DFT results

Calculations on Cs2MoO2S2 (space group C2/c) with r2SCAN+rVV10 yield an ε(0) of 6.0.
Calculations on RhSeBr (space group P63mc) with an independent-particle absorption spectrum (r2SCAN, shifted to HSE06's gap) yield an ε_∞ (IPA) of 9.64, a polarization anisotropy of the absorption onset of 0.02 eV and a calculated absorption onset relative to the band gap of 0.30 eV.
With r2SCAN meta-GGA, we obtain for Na2Zr(BO3)2 (space group R-3) a magnetic moment of 0.00 Bohr magnetons per atom.
Calculations on LaMg3N3 (space group P63/m) with a calculation of effective masses (r2SCAN on HSE06's structure, without spin-orbit coupling) yield a lowest hole effective mass in any crystal direction of 0.40 m0, a hole effective mass in the heaviest direction of 4.13 m0, a splitting between the top two valence bands at the VBM of 0.44 eV, a minimum interband spacing to the next-higher band over near-edge electron states of 1.30 eV, a minimum energy spacing between the highest and second-highest valence bands near the band edge of 0.18 eV and a larger of the average electron and hole effective masses in r2SCAN of 1.01 m0.
With r2SCAN meta-GGA, we obtain for scheelite-type AgReO4 an electron density-of-states effective mass of 1.93 m0, a lightest principal electron mass of 1.06 m0, a m*_e along the heaviest axis of 1.97 m0, a vertical energy gap from the conduction band edge to the next band up of 0.57 eV, a hole density-of-states effective mass of 12.79 m0 and a lowest hole effective mass in any crystal direction of 2.50 m0.
Calculations on AuCl (space group Cmme) (temperature: 300, carriers: holes, doping: 19) with r2SCAN meta-GGA yield a hole drift mobility along the second-best axis at T = 300 K from AMSET of 33 cm²/Vs, a POP share of the total hole scattering rate at 300 K (pure crystal) of 80 %, a Fröhlich scattering rate for holes in the pristine material at 300 K of 42.6 per ps, a hole deformation potential of 2.2 eV and an ε_∞ (AMSET input) of 5.1.
Calculations on LiCu2O3 (space group Pmmn) with r2SCAN meta-GGA yield a cell volume per atom of 9.7 Å³ per atom.
With r2SCAN meta-GGA, we obtain for NaCd4As3 (space group P4/mmm) a ΔH_f of -0.23 eV atom⁻¹.
With r2SCAN meta-GGA, we obtain for Li3MgPd2Ge2 (space group P3m1) a ΔH_f of -0.44 eV atom⁻¹.
With r2SCAN meta-GGA, we obtain for CoCuBe2 (space group P4/mmm) a r2SCAN resistivity of a square wire of width 8 nm at 300 K of 14.1 μΩ-cm.
With r2SCAN+rVV10, we obtain for Ti2Ga3 (space group P4/m) a ΔH_f of -0.53 eV atom⁻¹.
With r2SCAN meta-GGA, we obtain for Lu4B6O15 (space group R3) a ΔH_f of -3.05 eV atom⁻¹.